Computed values

- GaIn4SbAs4 in Imm2: rSCAN (remark: doubtful: it includes the strain energy of another functional's geometry) energy of mixing ΔE_mix (reference states: In4GaSb5 and In4GaAs5, both in space group Imm2) 2.364 meV atom⁻¹